[r²SCAN+rVV10] cluster of 6 rhodium atoms on the bare La₂O₃(0001) surface, hexagonal polymorph, lowest flat-lying form: smallest Rh-Rh separation within the cluster = 2.49 Å, nearest-neighbour distance to surface O = 2.05 Å, sum of the Bader charges of the cluster atoms = -0.04 e, net spin magnetisation of the cluster by Hirshfeld partitioning = 7.5 Bohr magnetons, cluster–support adhesion energy, E_adh (gas-phase cluster fixed in the adsorbed geometry as reference, positive for binding) = 7.98 eV